Calculations on BaCaO6Zr2 (R3, No. 146) with r2SCAN meta-GGA yield a formation energy of -3.55 eV/atom.
With r²SCAN+rVV10, we obtain for Ge7Sb2Se10 (R-3m, No. 166) a formation energy of -0.23 eV/atom.
Calculations on INTh (P4/nmm, No. 129) with r²SCAN+D4 yield a formation energy of -2.07 eV/atom.
With r²SCAN+rVV10, we obtain for As2Sr2Zn (Ibam, No. 72) a formation energy of -1.16 eV/atom.